First-principles data

- non-crystalline HfO2 with 6.7 surface OH groups per square nanometer, reaction O-[C3H7Cl2Si]* + Hf(NMe2)4 → O-Hf(NMe2)3* + [C3H7Cl2Si]NMe2* (Hf(NMe2)4 = tetrakis(dimethylamido)hafnium) at a full inhibitor layer of trichloro(propyl)silane (bound by Si(nPr)Cl3 + H* → SiC3H7Cl2* + HCl; 2.5 per nm²), less one molecule per cell,, 1.19 nm² periodic slab model: rev-vdW-DF2//r2SCAN+rVV10 (remark: not checked against measurements; a higher saddle may lie on the way; an unconfirmed saddle; one patch of a glass that a learned potential made) transition-state level, with the zero of energy at the separated reactants -0.12 eV, E_a from the adsorbed state 0.70 eV
- fcc Ir Σ5 (210)[001] symmetric tilt grain boundary with B segregant, interstitial, 6.05 solute atoms/nm²: r2SCAN + Landauer transport (remark: this method missed its lab check on pure metals' clean boundaries; the solute changed the boundary's structure; may not be converged) Δγ_GB (specific resistance change from the clean GB) 0.495 fΩ m², area-specific resistance 0.951 fΩ m², mean electron reflectance 66.1 %, Landauer conductance per unit cross-sectional area 0.6952 ×10¹⁵ S/m²
- SiO2/Si(001) interface (model 2), Si dangling bond (backed by three Si, a centre of the Pb family) near the interface, 1.1 Å into the Si from interface 1, total charge 0, reaction: Si-H → H in one of that atom's back bonds: r2SCAN + harmonic transition-state theory (remark: one path at one site in one model; only H's modes are counted, with one too many at the saddle; no tunnelling; the same calculation in HSE06 missed its lab check) KIE (k_H/k_D) of the forward reaction at 125 °C 1.2, KIE (k_H/k_D) of the forward reaction at 400 °C 1.1, factor by which the reverse reaction is faster with hydrogen than with deuterium at 125 °C 1.0, factor by which the reverse reaction is faster with hydrogen than with deuterium at 400 °C 1.0
- In-Zn-O in the amorphous phase (In:Zn at. ratio 5:1), O atom (neighbours In at 2.03 Å (which has 4 O), In at 2.15 Å (5 O), In at 2.26 Å (6 O); 2.08 Å from the defect) at an O vacancy holding one H (charge 0; as H on metal; the missing O was bonded to 3 In and 1 Zn; nearest metals Zn at 2.1 Å, In at 2.1 Å, In at 2.2 Å, In at 2.4 Å and In at 3.4 Å): r²SCAN (remark: not checked against measurements; a learned potential made the glass; it may ionize in a larger cell; this form is never the stable one in HSE06) ¹⁷O isotropic hyperfine coupling constant -37.8 MHz, smallest-magnitude principal value of the ¹⁷O hyperfine tensor -24.1 MHz, ¹⁷O hyperfine tensor eigenvalue of second-largest magnitude -24.3 MHz, ¹⁷O hyperfine principal value (largest in magnitude) -65.1 MHz
- amorphous SiO2 (low density), one HCl molecule, at rest in the deepest energy well of a single cell, centered 3.29 Å from the closest atom of the undisturbed matrix, with a closest contact of 2.01 Å between H and O: r2SCAN+rVV10 (remark: the glass is a bond-switching model) rigid-host harmonic ω_max of the guest 2770 cm-1, harmonic vibrational frequency of the guest's 2nd highest mode with the glass atoms frozen 390 cm-1, ω_harm of the guest (3rd highest mode, fixed host) 350 cm-1, 4th highest harmonic vibrational wavenumber of the guest in the rigid glass 80 cm-1, 5th highest harmonic vibrational wavenumber of the guest in the rigid glass 50 cm-1, 6th highest harmonic vibrational wavenumber of the guest in the rigid glass 20 cm-1
- GaAs in F-43m, slip by 1/6[11-2] on the (111) plane, glide set, p-type, free carriers 10×10²⁰ /cm³: r²SCAN Burgers vector magnitude of the slip 2.314 Å
- the aqueous cleavage of the Si-Ge bond of SiH2(GeH3)-GeH3 (a cluster model of SiGe) by HF2⁻, 3 further explicit waters, etchant at 1 mol/L, associative path: PBE0-D3(BJ)/SMD//B3LYP-D4 (remark: this method missed its lab check; no saddle was found, so a constrained structure stands in for it) free energy of the second transition state (Si–Ge bond breaking) relative to the isolated reactants at 25 °C 87.0 kJ mol⁻¹
- gas-phase ion-pair formation e⁻ + GaMeCl2 → GaMeCl⁺ + Cl⁻ + e⁻: CCSD(T)//ωB97X-D3(BJ) (remark: not checked against measurements) thermochemical reaction threshold ΔE(0 K) 7.88 eV
- a free-standing (11-20) film of 5 cation layers cut from wurtzite (P63mc) ZnO, bare: r2SCAN+rVV10 (remark: not checked against measurements) mean cation–O bond length for 3-coordinate O at the surface 1.89 Å, average Bader charge of 3-fold coordinated surface O -1.21 e
- dissociation step *Mo(CO)5 → *Mo(CO)4 + *CO on the (110) facet of Mo: r2SCAN+rVV10//rev-vdW-DF2 (remark: this method puts whole depositions too far uphill) reaction energy for separately adsorbed reactants and products -0.69 eV
- bare C54-phase TiSi2(001), reaction Ru(EtCp)(NC4H4) → Ru(EtCp)* + NC4H4* (Ru(EtCp)(NC4H4) = (ethylcyclopentadienyl)(pyrrolyl)ruthenium), cell footprint 1.57 nm², gas pressure set to 10 Pa: transition-state theory on optB88-vdW//r2SCAN+rVV10 (remark: r2SCAN+rVV10 missed its lab check on sticking probabilities; a higher saddle may lie on the way; the adsorbed molecule has a nearly broken bond; the product can fall back, so it assumes a further step that takes 1 s; the slab has a lower form) log₁₀ of the net reaction rate per surface site (s⁻¹) at 150 °C, side reactions ignored -2.0, log₁₀ of the net reaction rate per surface site (s⁻¹) at 250 °C, side reactions ignored -1.6, log₁₀ of the net reaction rate per surface site (s⁻¹) at 350 °C, side reactions ignored -1.2, log₁₀ of the net reaction rate per surface site (s⁻¹) at 450 °C, side reactions ignored -1.0
- 1T-HfSe2 monolayer, free-standing, with one top-side Se point vacancy and one W atom: r2SCAN+rVV10 (remark: this method missed its lab check; may not be converged) energy at the penetration transition state, referenced to the free atom -2.73 eV, energy relative to bulk W at the transition state for passing through 5.63 eV, energy change from an adatom on the pristine sheet to the transition state for crossing the sheet 1.30 eV